the Pd3Ni7 (100) surface (space group C2/m, No. 12) (12.7 Å film) was studied in PBEsol+DMFT, where its theoretical energy gap equals 0.00 eV.
Within optB88-vdW, the Ca3Au4Ge2 (001) surface (space group C2/m, No. 12) (15.9 Å film) is found to have a theoretical energy gap of 0.00 eV.
A film with its surfaces parallel to the (001) planes of YAuSi (about 12 Å thick (on the ordered crystal's own axes)) was studied in PBEsol, where its theoretical energy gap equals 0.00 eV.
Re8CrFeSi6 (space group I-42m) was studied in r²SCAN, where its theoretical energy gap equals 0.00 eV.
Ni3Al (space group Pmmn, No. 59) was studied in HSEsol, where its theoretical energy gap equals 0.00 eV. Experiment gives Ni3Al (Cu3Au type, Pm-3m) a band gap of 0 eV (a metal, no gap).
Within r²SCAN, Ti2PdSi2 (space group P4/mbm) is found to have a theoretical energy gap of 0.00 eV.
the HfTa3Si2 (110) surface (space group Fmm2, No. 42) (4.4 Å film) was studied in HSE06, where its theoretical energy gap equals 0.00 eV.
the Ca2MnN3 (001) surface (space group P-1, No. 2) (11.5 Å film) was studied in PBEsol, where its theoretical energy gap equals 0.00 eV.